{"formula": "VW", "sg": "Cmmm", "xc": "r2SCAN+rVV10", "atomic volume [Å3/atom]": 14.5}
{"formula": "AlGeSe", "sg": "P-3m1", "xc": "r2SCAN+D4", "atomic volume [Å3/atom]": 25.7}